crystal  case  theory  remark  FWHM at 0 K of the luminescence from electron capture by a centre of charge +1 [eV]
β-trisilicon tetranitride  N interstitial (N_i), spin-polarized, total moment 0 μB at charge state +1 and 1 μB at charge state 0  DD-r2SCAN  such values missed their lab check  0.77